First-principles data

We ran LDA on Si4CGe3 (P3m1) and found that its density of states within about 0.2 eV of the Fermi energy is 0.142 states/eV per atom.

When Ta2HfVN4 (P4mm) is calculated with r2SCAN+rVV10, the mean atomic volume is 10.4 A^3/atom.

When niobium molybdenum aluminum carbide (Nb₂MoAlC₂) (P6₃mc) is calculated with PET-OMAD-S (machine-learned potential), the Voigt–Reuss–Hill shear modulus is 116.8 GPa, the isotropic Young's modulus in the Voigt–Reuss–Hill (VRH) scheme is 292.4 GPa, the elastic stiffness constant C11 is 325.2 GPa, the elastic stiffness constant C12 is 115.8 GPa, the elastic stiffness constant C13 is 138.7 GPa and the elastic stiffness constant C33 is 328.8 GPa.

When KMnS2 (I-4m2) is calculated with r2SCAN (remark: not the ground state), the lowest optical phonon frequency at Γ (imaginary shown as negative) is 105.4 1/cm.

We ran r2SCAN on scandium monoxide (P6₃/mmc) and found that its electron-phonon resistivity at 300 K is 29.8 uOhm cm.

We ran PBEsol on Mg₃BeSeTe₂S (Cm) and found that its formation energy is -0.82 eV atom⁻¹.

We ran r2SCAN on CuIn3Sb2Te2 (P-4m2) (-3% uniaxial strain along [100]) (remark: without LO-TO splitting) and found that its maximum zone-center phonon frequency (no LO-TO splitting) is 188 1/cm.

We ran r2SCAN on Zn2SnGeAs4 (I-4) and found that its cell length a is 5.768 Å, its c-axis lattice parameter is 11.49 Å, its crystal density is 5.400 g cm⁻³ and its nearest-neighbor distance averaged over all atoms is 2.472 Å.